Simulation summary

1. Sb3Se6Sm in P21/m: r²SCAN+rVV10 cell volume per atom 28.1 Å3/atom
2. Ba2La3Si3O12F in P63/m: r²SCAN G 49 GPa, elastic modulus (E) 128 GPa
3. AlFe13La6 in I4/mcm: r²SCAN formation enthalpy -0.01 eV/atom
4. Ag2GeS3TeZn in Cm: HSE06 calculated smallest valence-to-conduction band separation at the same k-point 1.12 eV
5. brownmillerite In2O5Sr2 in Ima2: HSE06 calculated smallest valence-to-conduction band separation at the same k-point 2.31 eV, calculated band gap including spin-orbit coupling 2.31 eV
6. GaGeTe in P-3m1: HSE06+D3 calculated smallest valence-to-conduction band separation at the same k-point 1.31 eV, calculated band gap including spin-orbit coupling 1.14 eV, calculated density 5.29 g/cm^3, energy above the convex hull of competing phases 26 meV atom⁻¹; vs experiment: GaGeTe (rhombohedral, R-3m): density = 5.46 g/cm³ (calculated from lattice parameters, X-ray)
7. MgO4SnZn in P4122: r²SCAN+rVV10 calculated density 5.69 g/cm^3, energy above the convex hull of competing phases -19 meV atom⁻¹, energy of cohesion 4.82 eV/atom
8. Ca2Eu2Mg2N in I41/amd: r²SCAN+rVV10 net spin moment 2.12 μ_B/atom
9. MnO6RbWY in P21: r²SCAN+U+rVV10 calculated energy gap 2.55 eV
10. F6HfK2(0 0 1) in C2/c: r²SCAN+rVV10 specific surface energy 0.54 J/m^2
11. CaZr2Ir2 in I4/mmm: r²SCAN cell volume per atom 22.4 Å3/atom
12. SmHf2N3 in P-3m1: r²SCAN calculated density 11.85 g/cm^3, energy above the convex hull of competing phases 7 meV atom⁻¹, DOS at the Fermi level 0.27 per eV per atom
13. NaSrBr3 in R-3: r²SCAN net spin moment 0.00 μ_B/atom
14. Cd2Ta2O7 in Fd-3m: r²SCAN, harmonic min ω_opt(Γ) (r2SCAN, < 0 if imaginary) 42 cm-1, ω_max(Γ) (r2SCAN, no LO-TO splitting) 921 cm-1, lowest r2SCAN vibrational frequency among modes that double the unit cell (negative for an imaginary mode) 33 cm-1, largest imaginary phonon frequency (r2SCAN, given as negative, 0 if none) 0 cm-1, maximum phonon frequency (r2SCAN) 927 cm-1, mean vibrational frequency from the r²SCAN functional 316 cm-1
15. NiAs-type PV: r²SCAN formation enthalpy -0.92 eV/atom; vs experiment: formation enthalpy = -255.2 kJ/mol, or -1.322 eV/atom (298 K)
16. tetragonal Ge2O7Y2(0 0 1): G0W0@r²SCAN, with the vacuum from r²SCAN G0W0 ionization potential of the most stable surface 7.96 eV, electron affinity χ of the lowest-energy surface from G_0W_0 1.26 eV
17. BiCaMgO6Ta in Pc: HSE06 net spin moment 0.00 μ_B/atom
18. La3Cu4Ge4 in Immm, (011) surface: r²SCAN specific surface energy 1.13 J/m^2
19. HgN2Si in Pna21: derived from a search for surface states (r²SCAN) surface-to-bulk band gap ratio (semilocal DFT) 97 %
20. Cu2GeMgTe4 in I-42m: r²SCAN calculated density 5.36 g/cm^3, energy above the convex hull of competing phases 28 meV atom⁻¹, energy of cohesion 3.14 eV/atom
21. BaF2 in P63/mmc: r²SCAN+U ΔSCF, scaled to measurement (remark: in a strongly distorted host) predicted lowest Ce³⁺ 4f → 5d excitation energy 4.82 eV
22. Mo12Si23V(1 2 -3) in P1: r²SCAN specific surface energy 1.99 J/m^2
23. AgF6O2SSb in P21/c: HSE06 calculated energy gap 4.29 eV
24. AuGa3Nd in I4mm: r²SCAN cell volume per atom 19.9 Å3/atom